{"formula": "MgHgTe2", "sg": "R3m", "xc": "r2SCAN", "c-axis lattice thermal conductivity at room temperature from the Boltzmann transport equation with r2SCAN [W/mK]": 1.32}
{"formula": "CaGe₃Se₄", "sg": "#6", "xc": "HSEsol", "heat of formation [eV/atom]": -0.69}
{"formula": "Ta₂SrSb₂O₉(105) surface", "sg": "#139", "xc": "r2SCAN", "ionisation energy [eV]": 6.39}
{"formula": "SiS2", "sg": "P42/mnm", "xc": "r2SCAN", "calculated density [g/cm³]": 2.87, "formation energy ΔEcp relative to the most competing phases [meV per atom]": 386, "cohesion energy [eV/atom]": 3.90, "measured": "SiS2 (Ibam): density = 2020 kg/m³ (298 K), cohesive energy = 4.21 eV per atom (heats of formation)"}